Calculations on WC-type molybdenum mononitride in P-6m2, #187 with r2SCAN+SOC yield an electronic density of states near the Fermi level (within about 0.2 eV) of 0.538 states/eV per atom.
With PBEsol, we obtain for CsGeSbBr6 in P312, #149 a C33 of 11.80 GPa, a C44 of 4.88 GPa, a ν (Hill average) of 0.360, a v_L (polycrystal) of 2.120 km/s, a speed of sound (shear waves, polycrystal) of 0.992 km/s and a Debye temperature from elastic constants of 97.25 K.
Calculations on MoSi2-type Au2Al with r2SCAN+D3(BJ)-ATM yield a mean atomic volume of 16.2 A^3/atom.
With PBEsol, we obtain for ordered Cd0.5Zn0.5S0.75Se0.25 in R3m, #160 a minimum optical phonon frequency ω_min at the Γ point (imaginary modes negative) of 35.03 cm⁻¹.